Calculated properties

When SbH3 adsorbed on the clean Cu(111) surface (molecular adsorbate, areal density 1.14 nm⁻²) is calculated with RPBE (remark: at best metastable, as a reacted form is lower in r2SCAN+rVV10), the shortest bond from adsorbate Sb to surface Cu is 2.63 Å.